DFT results

We ran r2SCAN+rVV10 on a neutral iron-site vacancy in FeAl$_5$ (I4/mcm, No. 140) (in the aluminum-rich limit, using a cell of 24 atoms) and found that its formation energy is 1.06 eV.

When a (110)-oriented surface of IrNiGe$_2$ (Pmc2$_1$, No. 26) (d$_{slab}$ = 9.1 Å) is calculated with HSE06, the density of states within about 0.2 eV of the Fermi level is 0.318 states/eV per atom.

We ran MS-B86bl on Pd$_5$Te (C2/m, No. 12) (remark: doubtful: it includes the strain energy of another functional's geometry) and found that its formation energy is -0.24 eV per atom.

When AlSiO$_3$ (P$\bar{3}$1m, No. 162) is calculated with PBEsol, the hole mass (harmonic mean over directions) is 0.822 m_e.

When Ga$_4$As$_3$Sb (Cm, No. 8) is calculated with HSE12s+SOC, the calculated gap between filled and empty levels is 0.168 eV.

When sulfur-site nitrogen (next to 4 Cd) in Cd$_5$HgS$_6$ (P2, No. 3) (substitution level 1/12) is calculated with PET-OMat-S (machine-learned potential), the substitution energy is 3.47 eV.

We ran HSE06 on strontium-site yttrium (site 1 of 2) in Sr$_3$Zr$_2$RuO$_9$ (P4/mmm, No. 123) (substitution level 1/6) (remark: doubtful) and found that its net spin moment of the cell is 3 μB.

We ran AM05 on the (110) surface of Sc4PtIn3 (P4/mmm) (11.4 Å film) and found that its work function is 3.23 eV.